BeC7Si4V20(111) slab (space group Cmm2) by DFT-r2SCAN → surface energy per unit area 3.3 J m-2